Relaxed structures from a DFT study of these cases:
- an O vacancy with added S near the interface of amorphous HfO2 on amorphous In2O3
- an O vacancy near the interface of amorphous HfO2 on amorphous In2O3

They can include metastable forms and reference structures, such as a clean host or a free molecule. Learned potentials proposed many of the starting structures, and made any amorphous part.

A periodic cell (Hf40In52O157S, charge +5, net moment 1 μB), relaxed in r2SCAN:
250
Lattice="11 0 0 0 11 0 0 0 26.2338" pbc="T T T"
O 5.972 9.467 0.039
Hf 5.334 5.511 0.174
O 3.545 6.46 0.289
O 0.931 0.734 0.415
O 9.462 7.082 0.394
Hf 7.523 8.07 0.359
In 9.711 0.088 0.693
O 7.652 0.713 0.719
O 10.705 4.491 0.728
O 2.537 3.585 0.873
In 1.597 5.55 0.926
O 2.764 9.773 1.044
In 0.605 2.689 1.195
In 5.634 0.277 1.356
O 3.712 1.276 1.518
O 6.011 7.207 1.454
In 3.865 8.114 1.554
O 8.586 9.246 1.685
O 9.763 1.842 1.911
O 5.339 4.624 1.959
In 10.71 8.305 1.968
In 7.84 2.884 2.057
O 1.68 7.445 2.081
In 2.057 0.165 2.451
O 6.046 1.968 2.591
In 4.126 3.03 2.672
O 8.096 4.901 2.669
O 1.021 4.986 2.94
O 0.148 10.17 3.002
O 1.257 1.998 3.15
O 5.47 10.152 3.18
In 6.252 5.953 3.365
In 7.37 9.334 3.363
In 9.979 5.261 3.452
O 4.213 7.41 3.52
O 10.169 7.365 3.75
In 2.243 6.517 3.909
In 10.165 1.536 3.959
O 3.471 4.493 4.122
O 8.148 2.256 4.153
O 7.216 7.551 4.248
O 2.586 10.624 4.477
In 6.256 1.062 4.604
O 4.294 2.015 4.635
In 1.567 3.611 4.558
O 10.439 3.52 4.709
In 4.139 9.097 4.869
O 7.846 10.62 4.872
In 0.702 9.655 5.033
O 2.163 8.143 5.319
O 6.331 5.051 5.351
In 8.907 7.521 5.516
O 9.174 5.5 5.593
O 1.382 5.589 5.617
O 10.607 0.509 5.675
In 8.162 3.672 5.715
In 4.704 3.754 5.813
In 3.135 0.907 6.145
O 5.006 10.696 6.129
O 6.585 2.431 6.306
O 1.744 2.576 6.359
O 10.254 8.912 6.413
O 4.552 7.942 6.648
In 8.887 10.546 6.664
In 10.8 4.952 6.829
In 2.631 6.785 7.012
In 5.967 6.37 7.142
O 7.546 7.908 7.051
O 4.128 5.232 7.233
In 0.261 1.654 7.522
O 4.115 2.365 7.468
O 9.66 3.231 7.485
O 1.803 10.96 7.618
In 5.599 9.418 7.871
In 5.928 1.458 8.006
O 7.319 10.804 8.072
O 1.473 5.054 8.164
O 10.033 0.178 8.365
O 9.803 6.062 8.413
O 1.524 7.768 8.446
In 0.378 9.464 8.543
In 2.917 3.68 8.55
O 7.193 5.163 8.555
In 8.175 7.312 9.012
O 4.627 10.983 9.05
O 5.962 7.738 9.06
O 1.444 2.226 9.348
In 8.987 4.04 9.387
In 2.631 0.439 9.642
In 0.573 6.258 9.573
O 9.595 8.855 9.595
O 6.455 2.332 9.786
In 8.576 10.934 9.962
O 4.025 4.304 10.129
In 6.048 4.415 10.173
O 1.331 10.03 10.428
O 10.642 4.628 10.531
O 9.379 1.981 10.565
O 6.64 10.071 10.873
In 5.479 0.854 11.003
O 7.935 7.399 11.137
In 5.681 8.047 11.129
In 0.385 2.786 11.153
O 3.588 7.471 11.177
O 7.899 4.347 11.267
O 3.504 1.205 11.431
O 0.591 7.128 11.437
O 5.769 5.935 11.668
In 9.759 8.296 11.712
In 2.038 8.655 11.823
In 3.703 5.468 11.891
O 9.076 10.323 11.948
O 1.919 4.308 12.012
In 8.313 2.627 12.38
O 6.77 1.229 12.555
In 7.676 5.958 12.684
O 0.934 1.538 12.827
In 0.187 5.456 12.789
In 2.949 2.497 13.049
O 10.254 3.624 13.014
O 4.57 3.764 13.125
In 7.238 10.266 13.126
O 5.85 8.694 13.181
O 0.214 9.065 13.234
O 9.541 6.824 13.33
In 10.451 10.999 13.314
O 3.161 9.165 13.493
O 9.203 1.54 14.028
O 3.942 6.203 14.076
O 7.299 3.586 14.158
O 6.698 6.114 14.524
O 1.596 3.855 14.566
O 0.818 6.458 14.639
O 8.754 9.341 14.606
Hf 0.085 2.636 14.671
Hf 4.564 8.194 14.675
In 2.257 10.54 14.718
O 3.508 1.257 14.76
Hf 5.502 4.357 14.764
Hf 10.481 8.034 15.028
O 6.816 0.344 15.138
O 0.431 0.538 15.172
Hf 2.511 5.589 15.326
Hf 7.92 2.25 15.581
O 1.19 8.968 15.67
O 9.71 3.602 15.752
O 6.245 8.496 15.844
O 3.701 3.995 15.937
O 3.914 9.818 15.948
Hf 4.958 0.601 16.128
O 5.909 2.637 16.207
O 9.247 6.587 16.235
O 3.271 7.226 16.327
Hf 7.184 6.853 16.385
Hf 8 10.066 16.391
O 9.012 0.858 16.602
O 5.756 5.413 16.689
O 10.003 9.513 16.848
O 0.962 2.257 16.853
Hf 10.925 0.522 17.239
Hf 9.399 4.78 17.331
Hf 2.798 2.857 17.372
Hf 2.166 8.566 17.385
O 8.04 3.247 17.5
O 1.985 5.042 17.514
O 6.173 10.707 17.52
O 3.65 1.032 17.715
O 7.839 8.381 17.793
Hf 6.285 4.023 17.981
O 0.493 7.679 17.993
O 1.511 10.503 18.043
O 7.661 5.67 18.269
O 4.522 3.281 18.512
S 2.292 6.034 18.617
Hf 9.868 8.568 18.719
O 8.495 10.49 18.745
O 10.579 4.392 18.773
O 10.54 1.412 19.128
Hf 6.676 9.644 19.082
O 3.199 8.863 19.187
O 2.19 3.064 19.438
Hf 3.05 10.821 19.427
O 3.491 5.64 19.488
O 5.983 7.87 19.732
O 9.148 7.144 19.957
Hf 0.255 3.117 20.112
O 6.214 4.368 20.106
O 10.388 9.841 20.218
O 5.018 10.348 20.154
Hf 9.104 0.573 20.335
Hf 7.205 6.297 20.26
Hf 4.116 3.415 20.428
O 7.269 1.643 20.584
O 3.808 1.444 20.845
O 0.574 7.716 21.062
O 7.286 10.104 21.074
O 1.935 10.628 21.141
Hf 2.001 6.382 21.242
O 9.614 2.451 21.334
O 0.438 4.877 21.317
O 8.56 5.055 21.3
Hf 4.902 8.371 21.474
Hf 5.764 0.671 21.617
O 5.644 6.519 21.744
Hf 7.569 3.385 21.776
O 3.222 4.619 21.842
Hf 9.918 6.528 21.846
O 1.129 2.339 22.01
Hf 0.368 9.635 22.031
O 5.464 2.757 22.134
O 7.926 7.479 22.05
O 3.223 7.623 22.233
O 9.555 10.925 22.288
O 4.286 10.576 22.631
Hf 2.584 0.92 22.7
O 9.937 8.453 22.911
Hf 8.051 9.475 22.881
O 1.183 6.211 23.092
Hf 1.444 4.088 23.215
O 6.686 4.667 23.222
O 5.956 8.673 23.232
Hf 10.213 1.727 23.329
O 6.782 0.145 23.479
O 0.827 0.216 23.537
O 8.256 2.522 23.451
Hf 4.619 4.307 23.523
Hf 6.817 6.626 23.578
O 3.119 2.682 23.666
O 9.409 6.104 23.925
O 1.194 8.736 23.964
O 10.965 3.338 24.274
O 4.884 6.27 24.3
Hf 2.709 7.045 24.402
O 2.796 4.957 24.459
Hf 4.99 10.184 24.577
O 3.133 0.373 24.736
O 8.16 8.543 24.72
O 9.329 0.802 24.948
Hf 10.422 7.776 24.866
O 3.514 8.839 25.015
Hf 7.438 1.642 25.135
O 5.075 3.741 25.407
O 5.447 1.038 25.507
Hf 1.743 10.09 25.485
O 7.143 6.176 25.624
O 1.045 6.835 25.612
In 9.133 4.961 25.731
In 3.577 2.227 25.805
O 7.887 3.35 26.17
O 10.818 9.37 26.209

A periodic cell (Hf40In52O157S, charge +6), relaxed in r2SCAN:
250
Lattice="11 0 0 0 11 0 0 0 26.2338" pbc="T T T"
O 5.961 9.469 0.038
Hf 5.334 5.522 0.17
O 3.547 6.47 0.276
O 0.934 0.744 0.42
O 9.46 7.09 0.382
Hf 7.521 8.072 0.356
In 9.715 0.099 0.704
O 7.652 0.719 0.724
O 10.703 4.506 0.735
O 2.54 3.598 0.863
In 1.601 5.563 0.909
O 2.769 9.786 1.036
In 0.611 2.704 1.196
In 5.634 0.286 1.354
O 3.716 1.289 1.515
O 6.02 7.211 1.452
In 3.864 8.122 1.534
O 8.589 9.251 1.677
O 9.769 1.859 1.909
O 5.346 4.632 1.95
In 10.709 8.314 1.958
In 7.846 2.897 2.057
O 1.676 7.453 2.062
In 2.061 0.177 2.442
O 6.052 1.981 2.588
In 4.134 3.041 2.666
O 8.102 4.906 2.684
O 1.034 4.992 2.932
O 0.148 10.183 2.99
O 1.264 2.008 3.15
O 5.478 10.169 3.184
In 9.992 5.269 3.438
In 6.259 5.964 3.354
In 7.375 9.342 3.354
O 4.212 7.422 3.501
O 10.181 7.374 3.744
In 2.247 6.529 3.893
In 10.177 1.548 3.954
O 8.161 2.259 4.147
O 3.485 4.504 4.116
O 7.217 7.562 4.245
O 2.589 10.631 4.467
In 6.264 1.068 4.59
O 4.296 2.019 4.627
In 1.583 3.62 4.551
O 10.454 3.533 4.715
In 4.144 9.107 4.849
O 7.856 10.627 4.862
In 0.706 9.656 5.013
O 6.336 5.061 5.339
O 2.169 8.151 5.31
In 8.916 7.53 5.5
O 9.179 5.51 5.589
O 1.397 5.599 5.61
O 10.625 0.517 5.669
In 8.168 3.685 5.693
In 4.714 3.757 5.801
In 3.14 0.914 6.13
O 5.014 10.705 6.122
O 6.59 2.447 6.287
O 1.758 2.599 6.368
O 10.268 8.915 6.409
O 4.561 7.946 6.626
In 8.904 10.553 6.644
In 10.81 4.942 6.806
In 2.639 6.793 6.997
O 7.551 7.919 7.038
In 5.975 6.377 7.106
O 4.135 5.234 7.228
In 0.269 1.66 7.511
O 4.127 2.358 7.459
O 9.668 3.23 7.483
O 1.818 10.971 7.615
In 5.617 9.427 7.833
In 5.944 1.461 7.981
O 7.335 10.811 8.05
O 1.471 5.058 8.162
O 10.05 0.175 8.355
O 9.81 6.049 8.401
In 2.916 3.679 8.507
O 7.202 5.184 8.543
O 1.557 7.773 8.461
In 0.4 9.467 8.525
In 8.19 7.308 8.982
O 5.961 7.748 9.034
O 4.646 10.984 9.051
O 1.451 2.232 9.344
In 8.997 4.049 9.373
In 2.649 0.455 9.628
In 0.567 6.266 9.557
O 9.617 8.838 9.579
O 6.484 2.346 9.757
In 8.598 10.942 9.93
O 4.036 4.268 10.105
In 6.061 4.423 10.143
O 1.347 10.047 10.42
O 9.392 1.993 10.556
O 10.636 4.645 10.552
O 6.693 10.1 10.851
In 5.504 0.864 10.963
In 0.394 2.784 11.138
O 7.935 7.379 11.116
In 5.72 8.04 11.076
O 7.898 4.362 11.264
O 3.614 7.464 11.264
O 3.536 1.245 11.417
O 0.603 7.135 11.43
O 5.744 5.925 11.676
In 9.762 8.285 11.688
In 3.67 5.439 11.815
In 2.046 8.674 11.809
O 9.129 10.32 11.914
O 1.9 4.309 12.011
In 8.331 2.646 12.364
O 6.764 1.277 12.54
In 0.158 5.45 12.749
In 7.651 5.959 12.69
O 0.94 1.529 12.826
O 10.261 3.609 13.029
In 2.961 2.463 13.055
O 5.969 8.706 13.095
In 7.302 10.328 13.08
O 4.426 3.923 13.235
O 9.534 6.832 13.32
O 0.263 9.038 13.254
In 10.481 10.973 13.298
O 3.257 9.269 13.406
O 9.202 1.517 14.007
O 7.268 3.608 14.165
O 6.651 6.138 14.528
O 3.874 6.391 14.535
Hf 4.697 8.272 14.525
O 1.63 3.778 14.552
O 8.79 9.348 14.566
Hf 0.073 2.579 14.666
O 0.753 6.348 14.689
In 2.256 10.466 14.725
O 3.52 1.188 14.758
Hf 5.483 4.37 14.841
Hf 10.481 7.998 15.01
O 6.808 0.309 15.098
O 0.433 0.456 15.17
Hf 2.388 5.42 15.421
Hf 7.896 2.239 15.552
O 9.713 3.562 15.75
O 1.322 8.767 15.66
O 6.304 8.516 15.798
O 3.689 3.936 16.021
O 3.914 9.677 15.966
Hf 4.967 0.563 16.12
O 5.888 2.587 16.189
O 9.23 6.574 16.224
Hf 7.185 6.846 16.404
Hf 8.011 10.034 16.354
O 8.988 0.847 16.571
O 5.75 5.398 16.722
O 0.95 2.2 16.814
O 10.039 9.491 16.81
Hf 10.86 0.534 17.261
Hf 9.381 4.748 17.33
O 2.973 6.757 17.307
Hf 2.786 2.756 17.418
O 8.009 3.229 17.47
O 1.782 4.803 17.508
Hf 2.082 8.732 17.503
O 6.201 10.7 17.496
O 3.656 0.932 17.709
O 7.838 8.386 17.78
Hf 6.276 3.999 18.016
O 0.51 7.78 18.116
O 1.473 10.558 18.119
O 7.663 5.657 18.271
S 2.277 5.926 18.434
O 4.547 3.165 18.533
O 8.531 10.488 18.726
O 10.495 4.348 18.808
Hf 9.834 8.606 18.759
O 10.498 1.421 19.123
Hf 6.693 9.668 19.079
O 3.182 8.896 19.291
O 2.179 2.926 19.443
O 3.384 5.485 19.385
Hf 3.076 10.874 19.513
O 5.987 7.896 19.708
O 9.136 7.164 19.954
Hf 0.242 3.094 20.132
O 6.189 4.386 20.103
O 5.045 10.384 20.153
Hf 7.2 6.312 20.267
O 10.368 9.861 20.253
Hf 9.085 0.579 20.366
Hf 4.122 3.415 20.438
O 7.263 1.673 20.582
O 3.818 1.448 20.885
Hf 1.998 6.398 21.147
O 0.563 7.736 21.063
O 7.329 10.143 21.054
O 1.911 10.669 21.172
O 9.615 2.448 21.348
O 0.469 4.891 21.254
O 8.567 5.063 21.285
Hf 4.877 8.383 21.445
Hf 5.777 0.692 21.641
O 5.632 6.543 21.717
Hf 7.574 3.405 21.789
O 3.228 4.641 21.823
Hf 9.926 6.54 21.849
O 1.12 2.352 22.029
O 7.923 7.484 22.042
O 5.468 2.778 22.133
Hf 0.366 9.646 22.06
O 3.205 7.618 22.191
O 9.554 10.943 22.319
O 4.279 10.594 22.631
Hf 2.581 0.94 22.734
O 9.925 8.463 22.916
Hf 8.049 9.482 22.877
O 1.183 6.224 23.035
Hf 1.446 4.123 23.195
O 6.684 4.701 23.203
O 5.946 8.697 23.197
Hf 10.219 1.747 23.353
O 6.785 0.156 23.476
O 8.252 2.541 23.459
Hf 4.616 4.332 23.516
O 0.824 0.236 23.574
Hf 6.804 6.659 23.58
O 3.123 2.706 23.664
O 9.421 6.11 23.912
O 1.189 8.749 23.95
O 10.95 3.394 24.258
O 4.876 6.295 24.281
O 2.792 4.981 24.443
Hf 2.697 7.06 24.36
Hf 4.986 10.19 24.576
O 3.137 0.388 24.748
O 8.129 8.536 24.703
Hf 10.419 7.781 24.865
O 9.336 0.834 24.968
O 3.504 8.849 24.994
Hf 7.439 1.658 25.147
O 5.079 3.758 25.393
O 5.451 1.048 25.504
Hf 1.737 10.104 25.484
O 7.14 6.183 25.611
O 1.041 6.832 25.58
In 9.15 4.955 25.705
In 3.587 2.244 25.804
O 7.886 3.366 26.172
O 10.816 9.38 26.2

A periodic cell (Hf40In52O157S, charge +4), relaxed in r2SCAN:
250
Lattice="11 0 0 0 11 0 0 0 26.2338" pbc="T T T"
O 5.912 9.446 0.044
Hf 5.32 5.509 0.177
O 3.548 6.467 0.306
Hf 7.501 8.057 0.337
O 0.911 0.732 0.422
O 9.435 7.083 0.369
In 9.699 0.09 0.679
O 7.637 0.702 0.709
O 10.688 4.506 0.741
O 2.528 3.582 0.883
In 1.601 5.557 0.912
O 2.742 9.766 1.032
In 0.592 2.696 1.194
In 5.621 0.264 1.343
O 3.703 1.268 1.523
O 6.026 7.193 1.469
In 3.873 8.129 1.539
O 8.57 9.239 1.667
O 9.751 1.841 1.905
In 10.693 8.302 1.949
In 7.828 2.876 2.049
O 5.34 4.614 1.959
O 1.66 7.446 2.082
In 2.04 0.157 2.438
O 6.039 1.955 2.585
In 4.123 3.022 2.672
O 8.087 4.881 2.691
O 1.027 4.98 2.935
O 0.133 10.165 3.003
O 1.247 1.991 3.147
O 5.467 10.143 3.176
In 7.366 9.318 3.349
In 9.981 5.253 3.434
In 6.254 5.944 3.365
O 4.202 7.412 3.508
O 10.142 7.358 3.728
In 10.161 1.52 3.95
In 2.24 6.516 3.9
O 8.142 2.234 4.146
O 3.471 4.484 4.126
O 7.193 7.55 4.264
O 2.583 10.616 4.469
In 6.257 1.046 4.598
O 4.298 2.005 4.635
In 1.559 3.606 4.555
O 10.428 3.51 4.691
In 4.141 9.088 4.867
O 7.847 10.599 4.865
In 0.703 9.648 5.029
O 2.165 8.135 5.322
O 6.335 5.041 5.352
In 8.9 7.513 5.509
O 9.18 5.494 5.591
O 1.378 5.584 5.611
O 10.607 0.503 5.673
In 8.17 3.663 5.698
In 4.707 3.744 5.813
In 3.137 0.898 6.14
O 5.007 10.686 6.124
O 6.59 2.422 6.301
O 1.742 2.561 6.348
O 10.254 8.899 6.402
O 4.559 7.932 6.649
In 8.893 10.535 6.659
In 10.801 4.955 6.836
In 2.636 6.772 7.01
O 7.554 7.898 7.06
O 4.135 5.223 7.23
In 5.975 6.359 7.151
In 0.267 1.645 7.526
O 4.115 2.356 7.468
O 9.669 3.223 7.477
O 1.809 10.949 7.616
In 5.614 9.406 7.872
In 5.933 1.45 8.003
O 7.327 10.798 8.061
O 1.486 5.047 8.16
O 10.042 0.162 8.364
O 9.818 6.06 8.417
O 1.53 7.753 8.446
In 2.927 3.672 8.564
O 7.204 5.155 8.559
In 0.391 9.452 8.553
In 8.191 7.302 9.021
O 4.639 10.971 9.043
O 5.973 7.728 9.069
O 1.454 2.215 9.35
In 8.998 4.02 9.387
In 2.644 0.428 9.641
In 0.589 6.242 9.587
O 9.615 8.841 9.606
O 6.454 2.33 9.78
In 8.592 10.918 9.971
O 4.036 4.328 10.125
In 6.06 4.41 10.184
O 1.357 10.01 10.43
O 10.66 4.603 10.511
O 9.388 1.969 10.559
O 6.672 10.069 10.852
In 5.499 0.842 11.003
O 7.96 7.385 11.143
In 5.706 8.034 11.141
In 0.396 2.779 11.168
O 3.608 7.46 11.193
O 7.917 4.335 11.261
O 3.524 1.204 11.416
O 0.614 7.111 11.453
O 5.794 5.923 11.682
In 9.783 8.281 11.736
In 2.058 8.645 11.845
In 3.723 5.458 11.917
O 1.937 4.295 12.018
O 9.108 10.309 11.955
In 8.335 2.623 12.385
O 6.799 1.217 12.545
In 7.712 5.94 12.693
O 0.945 1.534 12.839
In 0.23 5.447 12.843
O 10.272 3.622 13.013
In 2.965 2.479 13.053
O 4.597 3.733 13.104
In 7.263 10.263 13.14
O 5.877 8.699 13.168
O 9.569 6.814 13.343
O 0.253 9.056 13.265
In 10.46 10.98 13.352
O 3.18 9.149 13.513
O 9.225 1.544 14.031
O 7.313 3.593 14.144
O 3.994 6.161 14.094
O 6.734 6.12 14.526
O 1.582 3.885 14.584
O 8.799 9.38 14.605
O 3.526 1.231 14.728
Hf 0.105 2.627 14.69
Hf 5.504 4.374 14.747
O 0.854 6.472 14.664
Hf 4.587 8.197 14.695
In 2.282 10.505 14.772
O 6.834 0.371 15.146
Hf 10.529 8.045 15.071
O 0.461 0.522 15.189
Hf 2.543 5.603 15.387
Hf 7.935 2.265 15.582
O 9.72 3.617 15.742
O 1.236 8.941 15.743
O 6.296 8.519 15.825
O 3.712 3.965 15.906
O 3.982 9.842 15.948
Hf 4.957 0.645 16.14
O 5.926 2.664 16.202
O 9.265 6.604 16.24
O 3.338 7.284 16.266
Hf 7.204 6.865 16.384
Hf 8.016 10.089 16.393
O 9.049 0.877 16.593
O 5.759 5.432 16.674
O 10.02 9.518 16.847
O 0.958 2.253 16.86
Hf 10.949 0.501 17.26
Hf 9.409 4.787 17.326
Hf 2.767 2.934 17.397
O 8.044 3.262 17.493
O 2.042 5.087 17.51
Hf 2.214 8.482 17.477
O 6.182 10.738 17.522
O 3.632 1.078 17.714
O 7.852 8.399 17.791
Hf 6.282 4.041 17.967
O 0.469 7.667 18.003
O 1.538 10.464 18.074
O 7.665 5.681 18.257
O 4.508 3.328 18.5
S 2.285 6.136 18.667
Hf 9.862 8.566 18.722
O 8.509 10.517 18.716
O 10.558 4.373 18.777
O 10.557 1.398 19.142
Hf 6.691 9.671 19.076
O 3.241 8.878 19.3
Hf 3.056 10.864 19.439
O 2.177 3.109 19.465
O 3.537 5.712 19.593
O 5.997 7.883 19.688
O 9.144 7.144 19.958
Hf 0.24 3.117 20.116
O 6.223 4.372 20.096
Hf 7.203 6.305 20.25
O 10.369 9.836 20.222
O 5.036 10.381 20.157
Hf 9.086 0.578 20.341
Hf 4.103 3.492 20.416
O 7.251 1.673 20.581
O 3.798 1.493 20.82
O 7.335 10.152 21.036
O 0.566 7.709 21.083
O 1.91 10.671 21.14
Hf 1.977 6.292 21.166
O 9.592 2.451 21.333
O 0.391 4.86 21.331
O 8.552 5.06 21.297
Hf 4.806 8.321 21.358
Hf 5.742 0.702 21.609
O 5.612 6.517 21.696
Hf 7.547 3.406 21.774
O 3.173 4.598 21.9
Hf 9.918 6.529 21.852
O 1.085 2.353 22.047
O 7.902 7.48 22.036
Hf 0.371 9.61 22.012
O 5.44 2.785 22.141
O 3.169 7.575 22.205
O 9.551 10.931 22.289
O 4.247 10.671 22.638
Hf 2.555 0.949 22.712
Hf 8.026 9.479 22.844
O 9.907 8.468 22.919
O 1.115 6.199 23.099
O 5.879 8.703 23.125
O 6.656 4.699 23.213
Hf 10.198 1.727 23.319
Hf 1.4 4.109 23.252
O 6.769 0.143 23.469
O 8.235 2.533 23.451
Hf 4.59 4.307 23.533
O 0.817 0.216 23.559
Hf 6.756 6.669 23.557
O 3.088 2.69 23.704
O 9.398 6.104 23.924
O 1.174 8.732 23.945
O 10.905 3.352 24.301
O 4.837 6.282 24.279
Hf 2.675 7.047 24.344
O 2.755 4.968 24.497
Hf 4.96 10.181 24.545
O 8.052 8.516 24.674
O 3.113 0.374 24.757
O 9.31 0.797 24.939
Hf 10.414 7.759 24.851
O 3.484 8.839 24.98
Hf 7.423 1.631 25.12
O 5.057 3.744 25.415
O 5.435 1.031 25.497
Hf 1.721 10.084 25.463
O 7.107 6.174 25.602
O 1.039 6.86 25.618
In 9.135 4.928 25.685
In 3.565 2.22 25.812
O 7.875 3.342 26.165
O 10.79 9.369 26.191

A periodic cell (Hf40In52O157S, charge +6), relaxed in HSE06:
250
Lattice="11 0 0 0 11 0 0 0 26.2338" pbc="T T T"
O 5.911 9.471 0.003
Hf 5.258 5.534 0.136
O 3.496 6.529 0.282
O 0.859 0.717 0.438
O 9.38 7.097 0.398
Hf 7.455 8.076 0.352
O 2.268 3.61 0.529
In 9.645 0.074 0.699
O 7.585 0.743 0.738
O 10.467 4.538 0.946
In 1.606 5.586 0.891
O 2.764 9.836 1.032
In 0.532 2.69 1.147
In 5.537 0.263 1.329
O 5.943 7.194 1.434
O 3.664 1.405 1.519
In 3.879 8.191 1.572
O 8.508 9.266 1.686
O 9.749 1.811 1.915
O 5.259 4.595 1.916
In 7.808 2.741 2.038
O 1.618 7.495 2.049
In 10.651 8.317 1.963
In 2.012 0.184 2.433
O 6.042 1.836 2.675
In 4.22 2.974 2.787
O 1.163 4.961 2.861
O 5.264 9.873 2.938
O 7.971 4.652 3.025
In 10.023 5.146 3.046
O 0.136 10.135 3.007
O 1.222 2.02 3.116
In 7.232 9.325 3.327
In 5.995 6.012 3.353
O 4.123 7.332 3.513
O 10.139 7.142 3.612
In 2.102 6.58 3.877
In 10.209 1.59 3.978
O 7.228 7.494 4.103
O 8.177 2.106 4.16
O 3.501 4.413 4.165
In 1.567 3.631 4.53
O 2.573 10.634 4.457
O 10.408 3.643 4.581
In 6.304 1.089 4.726
O 4.352 1.981 4.711
In 4.084 9.07 4.842
O 7.697 10.518 4.891
In 0.705 9.688 5.023
In 7.984 3.897 5.204
O 6.175 5.147 5.295
O 2.142 8.15 5.307
In 8.89 7.416 5.369
O 1.373 5.577 5.598
O 10.599 0.505 5.665
In 4.658 3.765 5.881
O 9.036 5.476 5.924
In 3.158 0.894 6.141
O 4.995 10.663 6.073
O 10.189 8.854 6.206
O 1.742 2.503 6.268
O 6.596 2.593 6.272
O 4.569 7.938 6.613
In 8.92 10.482 6.597
In 10.785 4.863 6.802
In 2.664 6.747 6.957
O 7.586 7.895 6.984
In 5.999 6.393 7.127
O 4.166 5.241 7.321
In 0.347 1.594 7.543
O 4.114 2.369 7.524
O 1.872 10.931 7.635
O 9.963 3.17 7.717
In 5.684 9.457 7.765
In 6.013 1.56 7.972
O 7.366 10.889 7.969
O 1.536 5.018 8.109
O 10.111 0.086 8.33
O 1.519 7.739 8.343
In 2.949 3.674 8.65
O 7.173 5.265 8.594
O 9.838 5.92 8.611
In 0.462 9.447 8.629
In 8.229 7.275 8.948
O 4.746 0.011 9.023
O 6.057 7.846 9.019
O 1.56 2.125 9.423
In 9.16 4.033 9.446
In 0.677 6.23 9.51
O 9.605 8.827 9.546
In 2.761 0.36 9.64
O 6.434 2.428 9.772
In 8.665 10.855 9.895
In 6.089 4.471 10.162
O 3.993 4.325 10.281
O 1.479 9.963 10.45
O 9.351 1.941 10.541
O 0.1 4.464 10.628
O 6.832 10.152 10.811
In 5.603 0.859 10.931
In 5.835 8.108 11.046
In 0.315 2.421 11.139
O 7.992 7.38 11.141
O 8.045 4.379 11.244
O 3.762 7.593 11.153
O 0.513 7.232 11.266
O 3.643 1.187 11.43
O 5.861 5.925 11.703
In 9.78 8.294 11.71
In 3.823 5.624 11.904
In 2.087 8.546 11.892
O 9.276 10.316 11.917
In 8.357 2.641 12.389
O 6.806 1.273 12.541
In 0.084 5.414 12.576
In 7.752 5.964 12.707
O 0.953 1.355 12.822
O 2.065 5.866 12.931
O 10.323 3.533 12.967
O 6.046 8.802 13.036
In 7.409 10.373 13.095
In 3.091 2.195 13.151
O 4.264 3.945 13.314
O 9.665 6.768 13.344
O 0.365 8.883 13.453
O 3.252 9.151 13.492
In 10.469 10.778 13.532
O 9.266 1.498 14.019
O 7.283 3.59 14.112
O 1.71 3.546 14.207
O 6.82 6.119 14.536
O 4.2 6.376 14.512
Hf 4.842 8.3 14.505
O 8.862 9.514 14.54
Hf 0.107 2.5 14.648
O 3.543 1.08 14.818
Hf 5.528 4.431 14.816
Hf 2.453 5.352 14.864
In 2.345 10.281 14.94
O 6.871 0.393 15.155
Hf 10.664 7.844 15.203
O 0.557 0.389 15.251
O 0.697 6.132 15.307
Hf 7.943 2.264 15.563
O 9.76 3.57 15.699
O 6.504 8.554 15.729
O 1.491 8.62 15.928
O 4.203 9.721 15.872
O 3.538 3.994 16.024
Hf 5.019 0.581 16.167
O 5.902 2.674 16.153
O 9.189 6.586 16.224
Hf 7.21 6.849 16.433
Hf 8.055 10.064 16.366
O 9.097 0.879 16.577
O 5.801 5.368 16.656
O 0.991 2.223 16.82
O 10.061 9.477 16.832
O 3.127 6.567 17.096
Hf 10.939 0.475 17.304
Hf 9.448 4.769 17.27
O 8.037 3.283 17.439
Hf 2.814 2.767 17.451
O 6.238 10.734 17.53
O 3.534 0.867 17.694
O 7.829 8.411 17.825
Hf 1.933 8.265 17.854
Hf 6.271 4 18.004
O 0.201 7.531 18.105
S 3.047 5.511 18.196
O 1.44 10.274 18.203
O 7.666 5.666 18.279
O 4.67 2.921 18.544
O 10.652 4.345 18.672
O 8.533 10.528 18.723
Hf 9.736 8.621 18.813
O 4.317 5.451 18.981
Hf 6.694 9.688 19.107
O 10.583 1.405 19.157
O 2.109 6.248 19.161
O 2.217 3.092 19.429
O 3.182 8.776 19.502
Hf 3.031 10.784 19.513
O 5.998 7.912 19.72
O 9.062 7.192 20.016
Hf 0.258 3.147 20.108
O 6.29 4.295 20.13
O 5.019 10.361 20.161
Hf 7.171 6.297 20.268
O 10.307 9.878 20.301
Hf 9.082 0.612 20.372
Hf 4.194 3.4 20.408
O 7.247 1.663 20.607
O 3.765 1.44 20.843
O 7.329 10.174 21.049
O 0.485 7.78 21.096
Hf 1.899 6.431 21.214
O 1.863 10.675 21.183
O 9.584 2.483 21.325
O 0.379 4.891 21.301
O 8.544 5.082 21.31
Hf 4.791 8.329 21.381
Hf 5.735 0.688 21.629
O 3.193 4.682 21.687
O 5.572 6.514 21.7
Hf 7.548 3.414 21.771
Hf 9.866 6.555 21.895
O 1.056 2.377 22.031
O 5.426 2.777 22.119
O 7.864 7.493 22.068
Hf 0.305 9.675 22.093
O 3.149 7.594 22.269
O 9.509 10.976 22.341
O 4.224 10.677 22.645
Hf 2.539 0.982 22.712
Hf 7.984 9.486 22.872
O 9.862 8.49 22.956
O 1.012 6.245 23.089
O 5.872 8.727 23.13
Hf 1.369 4.14 23.192
O 6.641 4.715 23.194
Hf 10.167 1.764 23.353
O 6.738 0.166 23.481
O 8.218 2.551 23.473
Hf 4.562 4.39 23.451
O 0.785 0.259 23.577
O 3.074 2.764 23.606
Hf 6.755 6.673 23.587
O 9.322 6.118 23.95
O 1.117 8.76 23.998
O 10.905 3.408 24.299
O 2.777 5.064 24.317
O 4.852 6.332 24.306
Hf 2.622 7.111 24.368
Hf 4.927 10.208 24.55
O 3.076 0.441 24.749
O 8.032 8.517 24.697
Hf 10.361 7.773 24.886
O 9.285 0.846 24.984
O 3.438 8.898 24.98
Hf 7.39 1.655 25.132
O 5.002 3.789 25.34
O 5.399 1.054 25.514
Hf 1.685 10.146 25.489
O 7.088 6.168 25.63
O 0.96 6.792 25.596
In 9.06 4.95 25.694
In 3.544 2.285 25.767
O 7.83 3.356 26.201
O 10.755 9.371 26.216
